Simulation summary

With PET-MAD-S 1.6 (machine-learned potential), we obtain for trigonal Sn₃Zn₂CdSe₃Te₃ [#157] a lowest zone-center optical phonon frequency (negative if imaginary) of 40.05 cm^-1.

With BEEF-vdW, we obtain for trigonal ZrHfSnS₆ [#156] an atomic volume of 24.8 Å^3/atom.